We ran r2SCAN+rVV10 on Suzuki-type Na6CdCl8 and found that its formation energy is -2.0 eV per atom.
When Ca4 Mn1 O5 in C2/m is calculated with r2SCAN+U, the formation energy is -3.0 eV per atom.
Experimentally, CaZrO3 (Pnma) has a formation enthalpy of -1765.2 kJ/mol (298 K). We ran r2SCANh on orthorhombic calcium zirconate in Pnma and found that its formation energy is -3.6 eV per atom.
We ran r²SCAN on CoNi3Si4 in Pm and found that its formation energy is -0.5 eV per atom.
We ran r²SCAN on Mo1 Si31 in Cm and found that its formation energy is 0.1 eV per atom.
We ran r²SCAN on C1 Mn2 Zn1 in P6_3/mmc and found that its formation energy is -0.1 eV per atom.
We ran r2SCAN+rVV10 on LiPt2Sn4 in R-3m (no spin) and found that its formation energy is -0.4 eV per atom.
When CuGeAsTe in I212121 is calculated with r2SCAN+rVV10, the formation energy is 0.0 eV per atom.
We ran r2SCAN+rVV10 on Ca1 Ni2 Zn3 in P6/mmm and found that its formation energy is -0.3 eV per atom.
When NaBi5O8 in P-1 is calculated with HSE, the formation energy is -1.2 eV per atom.
We ran r²SCAN on danburite (CaSi2B2O8) and found that its formation energy is -3.0 eV per atom.
In the lab, ZnSiO3 (C2/c) shows a formation enthalpy of -1262 kJ/mol (monoclinic, 298 K). We ran r²SCAN on clinopyroxene zinc metasilicate and found that its formation energy is -2.5 eV per atom.
We ran r2SCAN+rVV10 on NaSr2AlP3 in C2/m and found that its formation energy is -1.1 eV per atom.
In the lab, SiS2 (Ibam) shows a formation enthalpy of -250.6 kJ/mol (298 K). We ran r2SCAN+rVV10 on silicon disulfide in P6_3mc and found that its formation energy is -0.7 eV per atom.
We ran r²SCAN on S4 V5 in I4/m and found that its formation energy is -1.1 eV per atom.
We ran r²SCAN on Hf1 Nb1 Ni6 in Pmm2 and found that its formation energy is -0.4 eV per atom.